optB88-vdW gives zirconium disulfide [P63mc] a single-crystal elastic constant C33 of 43.19 GPa and a single-crystal elastic constant C44 of 7.39 GPa.
r2SCAN predicts that delafossite LaCuO2 [R-3m] (-1.5% biaxial strain in the (0001) plane) has a strain energy of 4.439 meV/atom and a mean in-plane stress (negative in compression) of -2.658 GPa.
r2SCAN gives RuCoNi [C2/m] a shortest bond length from Ru to its first coordination sphere of 2.551 Å and a d_max from Ru to its first coordination shell of 2.669 Å.
SevenNet-0 (machine-learned potential) gives InS [I4/mcm] (-0.75% uniaxial strain along [001]) a strain energy of 0.272 meV/atom and a σ (uniaxial, tension positive) of -0.440 GPa.